Computed values

Na2Sn4O9 in P-3c1 by DFT-r2SCAN → energy of formation -1.83 eV per atom
Sr$_3$Al$_2$P$_4$ in C2/c, No. 15 by r2SCAN+rVV10 → energy of formation -1.19 eV per atom
BiF3 in Pnma by r2SCAN+rVV10 → calculated band gap 5.70 eV
Y$_7$MoNi$_8$Bi$_8$ in F$\bar{4}$3m, No. 216 by HSEsol → calculated band gap 0.18 eV
osbornite (TiN), neutral N vacancy (VN) by DFT-r2SCAN → change of the net moment by a vacancy 0.00 μB
Ag$_2$CdGeS$_4$ in Pna2$_1$, No. 33, Fe on the Ge site (FeGe) by r2SCAN, against HSE06's band edges → defect's donor level, below the conduction-band bottom 1.59 eV, defect's acceptor level, above the valence-band top 0.87 eV, defect's deepest level, from the nearer band edge 0.87 eV
Zr8N5 in R-3m by DFT-r2SCAN → energy of formation -1.53 eV per atom
Mg$_2$TeSe in R3m, No. 160, Fe interstitial (Fe$_{i}$) by r2SCAN+rVV10 → binding energy of one added Fe atom -3.04 eV, volume that one added Fe atom takes up 3.9 Å³, change of the cell's net moment with one Fe atom added 2 μB
Li3Pd3Tl2 in R3m by DFT-r2SCAN → bulk modulus 80 GPa
Cu$_3$TaTe$_2$Se$_2$ in Cmm2, No. 35, (010) facet by HSE06, as a correction to r2SCAN+rVV10 → ionisation energy by HSE06 4.78 eV, electron affinity by HSE06 3.01 eV
Ag₁₆BiAl₁₅Te₈Se₂₄ in No. 1, (1 3̄ 2) facet by DFT-r2SCAN → surface energy 0.35 J/m²
Ca$_3$Bi$_4$ in I$\bar{4}$3d, No. 220 by r2SCAN+rVV10 → density 7.11 g/cm³, energy above competing phases 210 meV/atom, cohesive energy 3.00 eV/atom, states at Fermi level 0.67 per eV per atom